Computed values

BEEF-vdW on rev-vdW-DF2 geometries gives an ordered monolayer of the phosphonic acid C11H25O4P (R-PO(OH)2 → RPO3H* + ½ H2, R = 11-hydroxyundecyl) on unfunctionalized NiAl(110) (remark: not checked against measurements; a small difference, which magnifies errors) a reaction energy per added molecule (on going from 3.46 to 4.33 per nm², negative if favourable) of -3.3 eV.